Crystal	Functional	Shortest adsorbate-to-substrate C–Ru bond distance [Å]	Shortest adsorbate-to-substrate N–Ru bond distance [Å]	r(C–N) within the adsorbate [Å]	r(N–H) within the adsorbate [Å]	C-C bond length of the adsorbed species [Å]	r(C–H) within the adsorbate [Å]
CH₃CNHC/Ru(0001)	rev-vdW-DF2	1.97	2.21	1.41	1.03	1.51	1.10